compound & system & functional & remark & IE of occupied level 1, numbered from the top with degenerate levels merged [eV] & IE of occupied level 2, numbered from the top with degenerate levels merged [eV] & IE of occupied level 3, numbered from the top with degenerate levels merged [eV] & IE of occupied level 4, numbered from the top with degenerate levels merged [eV] & IE of occupied level 5, numbered from the top with degenerate levels merged [eV] & IE of occupied level 6, numbered from the top with degenerate levels merged [eV] \\
\hline
gaseous RhCl(PF3)2 & name: chlorobis(trifluorophosphine)rhodium & G0W0@ωB97X-D3(BJ)//ωB97X-D3(BJ) & not checked against measurements & 9.3 & 9.7 & 10.2 & 10.6 & 11.6 & 11.7 \\